Calculated properties

Within PBEsol, the molybdenum impurity atom on the (111) facet of Ir (Fm-3m) (unreconstructed stepped (332) slab, type-B close-packed step edge with a triangular microfacet, terraces 12.5 Å across, terrace-adsorbed Mo in the fcc hollow position, 8.1 Å of step per adatom) is found to have a perpendicular distance d_⊥ above the bulk-terminated terrace of 1.73 Å and a shortest Mo-Ir interatomic distance of 2.34 Å. The K_i defect in cubic Dy2O3 (chemical potentials referenced to the elemental phases) was studied in HSE06 (remark: a lower state may be missing; the guest's 4f shell is frozen; not checked against measurements), where its formation energy with the Fermi level at midgap equals 2.78 eV, its energetically most favorable charge state, Fermi level halfway between VBM and CBM equals 1 e, its formation energy at the VBM for charge state +1 equals 0.04 eV and its formation energy at the VBM for charge state 0 equals 4.76 eV. Al-site vanadium in corundum (Al2O3) (charge +1, spin 1/2, about C1 symmetry, nucleus: O with 3 Al at 1.87 to 2.01 Å and 1 V at 1.88 Å, 1.88 Å from the atom with the most spin) was studied in HSE06, where its smallest-magnitude principal value of the ¹⁷O hyperfine tensor equals 6.39 MHz, its intermediate-magnitude principal value of the ¹⁷O hyperfine tensor equals -9.75 MHz, its ¹⁷O principal hyperfine coupling constant (largest in magnitude) equals 10.3 MHz and its core spin-polarisation contribution to A_iso(¹⁷O) equals 1.26 MHz. The recoil ejection of F from the surface of (100) silicon substrate, originally bare with buckled dimers in a p(2×2) pattern, that has taken up 16.9 × 10¹⁴ F atoms cm⁻² (kick along the outward normal to the F atom, which has 1 F-Si bond to the surface and is outermost, 1.18 nm² cell at 0 K, one trajectory after a recoil of 4.419 eV, the departing fragment being the kicked atoms with any ligands that hung on them, less any that have broken away) was studied in r2SCAN molecular dynamics (remark: may be off, as the trajectory didn't conserve energy well), where its normal kinetic energy of the departing fragment at 241.64 fs equals 0.28 eV and its normal kinetic energy of the departing fragment at 287.51 fs equals 0.03 eV. gaseous Nb(NMe2)5 (name: pentakis(dimethylamido)niobium) was studied in G0W0@ωB97X-D3(BJ)//ωB97X-D3(BJ) (remark: not checked against measurements), where its negative of the energy of occupied level 13 relative to vacuum, counted from the highest, degenerate levels grouped equals 14.3 eV, its negative of the energy of occupied level 14 relative to vacuum, counted from the highest, degenerate levels grouped equals 14.6 eV, its negative of the energy of occupied level 15 relative to vacuum, counted from the highest, degenerate levels grouped equals 15.0 eV, its negative of the energy of occupied level 16 relative to vacuum, counted from the highest, degenerate levels grouped equals 15.3 eV, its negative of the energy of occupied level 17 relative to vacuum, counted from the highest, degenerate levels grouped equals 15.5 eV and its negative of the energy of occupied level 18 relative to vacuum, counted from the highest, degenerate levels grouped equals 15.8 eV. Al(CH3)3 adsorbed on Al-terminated Al3Ti(110) precovered with 8.6 Br per nm² (1.4 nm² cell) was studied in rev-vdW-DF2 (remark: this method missed its lab check on clean surfaces; the surface itself rearranges; the layer rearranges into a lower form than its reference; an adsorbed state may be short-lived; it may split as it lands; the layer has a lower arrangement that the search missed; may include a further rebuilding of the surface), where its adsorbate binding energy (negative = attractive) equals -0.47 eV. Within PBEsol ΔSCF on HSE06 geometries, an O atom (bonded to 3 Al at 1.76 to 1.89 Å; 2.3 Å from the defect's centre; 1.9 Å into the amorphous Al2O3 from the interface) at an O vacancy (charge 0; 0.1 Å into the amorphous Al2O3 from the interface) in a stack of amorphous HfO2 on amorphous Al2O3 (remark: atoms' shifts narrowly missed their lab check; one small model of the interface; a lower structure may be missing) is found to have an O 1s CLS vs. mean BE inside defect-free a-Al2O3 of -0.18 eV, an initial-state (IS) core-level shift ΔE_IS of O 1s, with the mean binding energy inside the defect-free amorphous Al2O3 taken as zero of -0.06 eV and a core-hole relaxation contribution to the O 1s chemical shift vs. the defect-free a-Al2O3 interior average of -0.12 eV. O3 over a complete fcc-hollow H adlayer on Co(0001) (associative (non-dissociative) adsorption at 1.19 nm⁻²) was studied in r2SCAN+rVV10 (remark: at best metastable, as a reacted form is lower in r2SCAN+rVV10), where its deformation energy of the surface equals 1.20 eV, its adsorbate deformation energy equals 0.62 eV, its E_int between the deformed adsorbate and surface equals -3.24 eV, its nonlocal dispersion component of E_ads equals -0.26 eV, its ZPE change on adsorption equals 0.02 eV and its harmonic wavenumber of the highest-frequency adsorbate mode equals 997 1/cm. Ga on Sb's site next to Te on Sb's site in zinc-blende GaSb (F-43m) (charge -1, atom: Te with 4 Ga at 2.73 to 2.85 Å, part of the defect) was studied in HSE06 ΔSCF on r2SCAN geometries (remark: such values missed their lab check, which had only other elements; one k-point can split like atoms by about 0.3 eV), where its Te 3d XPS chemical shift vs. Te on the Sb site (q = +1) equals -0.48 eV. The reaction O-H* + O-TiI3* → (O)2TiI2* + HI (later ligand exchange; following O-H* + TiI4 → O-TiI3* + HI; the grafted Ti is bonded to one O and one OH of the surface) on hydroxylated anatase TiO2(001), OH_t density = 4.7 nm⁻² (t = terminal) (1.28 nm² slab cell) was studied in r2SCAN+rVV10, where its transition-state Bader charge of the reacting O atom equals -1.21 e, its transition-state Bader charge of the reacting H atom equals 0.51 e, its transition-state Bader charge of the reacting Ti atom equals 2.00 e and its transition-state Bader charge of the reacting I atom equals -0.57 e. Within HSE06, F on N's site next to a vacancy of Ga in wurtzite GaN (P63mc) (in its lowest form at each charge) (remark: not checked against measurements) is found to have a lowest eigenvalue of the elastic dipole tensor in charge state -1, with the Fermi level at the VBM (positive for lattice expansion) of 5.5 eV, an elastic dipole tensor, middle principal component, q = -1, E_F at VBM, positive if the defect expands the lattice of 5.8 eV and a highest principal component of the elastic dipole tensor, P_max (charge state -1, Fermi level at the valence band maximum, positive for expansion of the host) of 6.6 eV. The reaction N-AlMeCl* + H → N-AlCl* + CH4 (ligand's removal by a hydrogen atom; following N-H* + AlMe2Cl → N-AlMeCl* + CH4; the grafted Al is bonded to one N and one NH2 of the surface) on AlN (10-10) facet with one Al–NH2 bond per top Al and one N–H bond per top N (periodic cell with a 0.93 nm² cross section) was studied in RPBE//r2SCAN+rVV10 (remark: not checked against measurements), where its reaction barrier with respect to the adsorbed initial state equals 0.47 eV, its barrier height measured from the separated reactants equals 0.62 eV, its reverse energy barrier from the product state before desorption equals 2.24 eV and its effective barrier with desorption included (largest climb from any state to a later one along the reaction path) equals 0.62 eV. thermal ALD of RuAl on Al-terminated RuAl(100) from Ru(acac)3, then AlH3(N(CH3)3) (doses: 10 Pa for 2 s then 100 Pa for 10 s, with 5 s purges, acac: acetylacetonate) was studied in a mean-field microkinetic model on r2SCAN+rVV10//rev-vdW-DF2 (worse than guessing on published processes) (remark: this model missed its lab check; the model has no sink for the precursor's carbon, so any that stays limits growth; some by-products' volatility is assumed; saturation is unsure, as dense layers rebuild the surface; no growth of RuAl, with solid Al2O3 favoured; that may be false, as this functional puts deposition too far uphill), where its net growth per cycle (GPC) of Ru at 100 °C equals 0.015 atoms/nm². Within r2SCAN, the Re_Ga defect in CuAu-I ordered In0.5Ga0.5As (N↑ − N↓ equivalent to 1 μB at q = +1 and 0 μB at q = 0) (remark: one charge would lose its carrier to a band; such energies were too low in their lab check) is found to have a vertical photoionization energy for electron emission from charge state 0 of 0.06 eV and an E_em for hole capture at q = 0 (vertical, if radiative) of 0.24 eV. Ga on Ge's site next to a vacancy of O in rutile GeO2 (P42/mnm) (in its lowest form at each charge) was studied in DD-r2SCAN (remark: not checked against measurements), where its lowest eigenvalue of the elastic dipole tensor in charge state +1, with the Fermi level at the VBM (positive for lattice expansion) equals -0.9 eV, its elastic dipole tensor, middle principal component, q = +1, E_F at VBM, positive if the defect expands the lattice equals 8.8 eV and its highest principal component of the elastic dipole tensor, P_max (charge state +1, Fermi level at the valence band maximum, positive for expansion of the host) equals 12.8 eV. Within r2SCAN on HSE06 geometries, As_Ga-O_As in zinc-blende AsGa (charge 0, spin 1/2, about C3v symmetry, nucleus: As with 3 As at 2.49 Å, part of the defect and with the most spin) (remark: this charge is never the stable one; the cell is far too small for this state; the isotropic part lacks core polarization; in a test radical the isotropic part was over 25% off the all-electron value) is found to have an isotropic hyperfine coupling to arsenic-75 of 623 MHz and an axial component T of the As-75 hyperfine tensor (A∥ = a_iso + 2T) of 20.8 MHz. the Si-Si bond oxidation of SiH3-SiH3 (silicon cluster model) by Br2 in aqueous solution (+3 explicit H2O, 1 M etchant, 1-step oxidation) was studied in LC-ωPBE-D3(BJ)/SMD//B3LYP-D4 (remark: this method missed its lab check), where its Gibbs free energy barrier at 25 °C (largest rise from the reactants or any preceding minimum) equals 101.6 kJ/mol and its log10 of the per-bond transition state theory rate in s⁻¹ at 25 °C in 1 M etchant equals -5.0. Within LDA on r2SCAN+rVV10 geometries, a free-standing (010) film of 4 cation layers cut from polar orthorhombic (Pca21) Hf0.5Zr0.5O2 (polar axis c, Hf and Zr in alternate planes, bare) (remark: not checked against measurements; it may have no barrier to the lower form; only metastable) is found to have a surface energy (mean of both faces) of 2.01 J m⁻², an energy measured from that of the bulk P21/c monoclinic structure of 875.0 meV per cation and a size of the vacuum-level shift from one face to the other of 0.00 eV. The reaction HBr(g) → HBr(surface, split or whole) on initially bare amorphous HfO2 surface at an adsorbed HBr coverage of 5.0 nm⁻² (lateral cell area of 1.20 nm²) was studied in rev-vdW-DF2//r2SCAN+rVV10 (remark: not checked against measurements; a rebuilt layer, which a real surface needn't reach; one patch of a glass that a learned potential made), where its ΔE_r averaged over coverage from 0 to this value equals -1.50 eV and its mean energy of reaction for raising the coverage from 2.5 per nm² to this value equals -1.15 eV. SiH3(NMe2) adsorbed on bare diamond(100), with symmetric dimers (2×1) (associative (non-dissociative) adsorption at 0.99 nm⁻²) was studied in r2SCAN+rVV10 (remark: this method missed its lab check; a lower magnetic state wasn't used; at best metastable, as a reacted form is lower in r2SCAN+rVV10), where its electronic adsorption energy ΔE_ads, exothermic negative equals -0.56 eV. Within PBEsol at r2SCAN's lattice, B on Mg's site next to F on O's site in MgO (Fm-3m) (charge -1, C1 but nearly Cs symmetry) is found to have a bond length r(B–O) in the defect centre of 1.426 Å and an average distance between the defect F atom and 2 neighboring Mg atoms of 1.907 Å. Within HSE06-D3(BJ)//r2SCAN+rVV10, the reaction NH3(g) + CH3* → NH2* + CH4(g) (exchange with a surface group; the molecule's H atom bonds to the surface group's C atom, and the rest of the molecule stays on the surface) at a surface Ga atom on otherwise clean In0.25Ga0.75N(10-10) surface (H on an adjacent N, 1.39 nm² surface cell) (remark: not checked against measurements; a higher saddle may lie on the way; one random arrangement of the alloy; the barrier may be largely the molecule's release from another site; the saddle covers only a later part of the step; the saddle covers only part of the step) is found to have an energy barrier of the reverse surface reaction, from adsorbed products of 0.66 eV. an O vacancy with added 2 F near the interface of SiO2 on Si(001) (model 3) (0.3 Å into the Si from interface 1) was studied in r2SCAN (remark: one site in one model; one charge is only metastable; the same calculation in HSE06 missed its lab check), where its energy of the +2/+1 charge transition level above the valence-band maximum of silicon equals -0.17 eV. Within HSE06 on r2SCAN geometries, an O atom (bonded to 1 In, 1 Ga and 2 Zn; 2.49 Å from the defect) at an O vacancy (charge 0; the missing O was bonded to 2 In and 2 Ga; nearest metals In at 1.9 Å, Ga at 2.1 Å, Ga at 2.2 Å, In at 2.4 Å and Zn at 2.9 Å) in amorphous In-Ga-Zn-O (In:Ga:Zn = 2:1:2) (remark: such values missed their lab check; a learned potential made the glass; it may ionize in a larger cell; the sign means little, as η is near 1) is found to have a ¹⁷O QCC (C_Q) of 2.49 MHz. A surface Al atom (bonded to H and 9 Al; level with the adsorbate-free surface's top heavy atom; one of 2 alike) beside the adsorbed product of the step H2 → H* + H* (H2 dissociates at a bond to H) on bare (111)-oriented aluminum surface (surface coverage 0.91 nm⁻²) was studied in r2SCAN on r2SCAN+rVV10 geometries (remark: the product may have lower forms), where its ground-state q_Bader(Al) equals 0.38 e and its Al Bader charge (core-hole state, incl. hole charge) equals -1.01 e. The ligand transfer F* + HCOOH → HCOO* + HF, which hands HCOO to a top Si atom (originally bonded to 3 O and 1 F) on α-cristobalite SiO2(101) with 4.9 F atoms per nm² (lateral cell area of 1.63 nm²) was studied in transition-state theory on RPBE//r2SCAN+rVV10 (remark: r2SCAN+rVV10 missed its lab check on barriers), where its log10(rate/s⁻¹) per free site, from the gas at 1 Torr and 150 °C equals -11.4, its log10(rate/s⁻¹) per free site, from the gas at 1 Torr and 250 °C equals -9.1 and its log10(rate/s⁻¹) per free site, from the gas at 1 Torr and 350 °C equals -7.5. Within HSE06, the Ca_Si defect in 4H-CSi (4H polytype, charge +1, spin 3/2, on the quasi-cubic site of Si, about Cs symmetry, nucleus: C with 3 Si at 1.83 to 1.85 Å and 1 Ca at 2.24 Å, 3.65 Å from the atom with the most spin, mean of 2 alike) (remark: a state with opposed spins is lower; the ground state is unsure) is found to have a carbon-13 contact hyperfine coupling of 13.2 MHz, a dipolar ¹³C hyperfine coupling constant T (A∥ = a_iso + 2T) of 13.9 MHz, a N↑ − N↓ in the atom's Voronoi cell of 0.427 electrons, an atomic s spin population ρ_s (PAW sphere) of 0.013 electrons and a p contribution to the site's PAW-sphere spin magnetisation of 0.232 electrons. rearranged bare β-Ga2O3(010) after HCl adsorption to a coverage of 10.2 nm⁻² (lateral cell area of 1.37 nm²) was studied in HSE06//r2SCAN+rVV10 (remark: a rebuilt layer, which a real surface needn't reach), where its shift of the vacuum level from the unmodified surface, relative to the potential deep in the slab equals 0.32 eV. interstitial O2 in amorphous In-Zn-O (In:Zn = 1:1) (void-adjacent site, where it sits as a triplet O2 molecule at charge 0, O–In bond 2.58 Å, O–Zn bond 2.19 Å) was studied in r2SCAN (remark: a learned potential made the glass; not checked against measurements, and a related check on crystals missed; one site in one model; includes a lasting rearrangement of the glass; in a larger cell the conduction band may take its electrons), where its E_c − ε(−/2−) equals -0.16 eV. Within HSE06, the Mn_B defect in BN (F-43m) (charge +2, spin 1, about Td symmetry, nucleus: B with 4 N at 1.55 to 1.57 Å, 4.44 Å from the atom with the most spin, mean of 12 alike) is found to have a boron-11 quadrupole coupling constant (QCC) of -0.23 MHz, a η_EFG of 0.51 and a N↑ − N↓ in the atom's Voronoi cell of 0.001 electrons. MoH2Cp2 adsorbed on Si-terminated tetragonal MoSi2(112) precovered with 4.8 CH3 per nm² (1.65 nm² cell) was studied in optB88-vdW//rev-vdW-DF2 (remark: a rough estimate, and no saddle), where its penetration barrier through the adlayer, relative to the gas-phase molecule equals 0.10 eV. Within HISS, V_O + F near the interface of a-ZrO2 on a-Al2O3 (1.9 Å from interface 1 on the amorphous Al2O3 side) (remark: one site in one model; shallow levels aren't counted) is found to have a Fermi-level-independent charge state in the band gap of amorphous ZrO2 of 1 e.